Computed values

A free-standing 2D crystal of ordered In0.5Ga0.5Se [P3m1] (1L nanosheet) was studied in rev-vdW-DF2 (remark: doubtful), where its electron affinity equals 4.55 eV.
A free-standing 2D crystal of LiH2N [C2/c] (2L) was studied in HSE06+D3, where its cleavage energy equals 0.26 J/m2.
Within PET-OMAD-S (machine-learned potential), GaZr3Hf3Sb2 [P-62m] is found to have a lowest optical phonon at the zone centre (negative if imaginary) of 76.09 cm⁻¹.
I substituting for S in NaLiH2S2 [C2] (1 in 8) was studied in HSE06 (remark: doubtful), where its calculated widest gap near the Fermi level equals 2.300 eV and its net spin moment of the cell equals 0.000 μB.
the (110) NbTi4CN4 surface [I4/mmm] (8.5 Å thick film) was studied in PBEsol, where its density of states within about 0.2 eV of the Fermi level equals 0.459 states/eV per atom.
InPdPtY [F-43m] was studied in r2SCAN+SOC, where its volume equals 19.2 Å³/atom.
Within HSE06, Sc3Se [Pnma] is found to have a density of states within about 0.4 eV of the Fermi level of 0.646 states/eV per atom.
A neutral Si vacancy in Zn2GeSi2O8 [P-1] (26-atom cell) was studied in WC, where its net spin moment of the cell equals 4 μB and its largest spin moment on one atom equals 0.798 μB.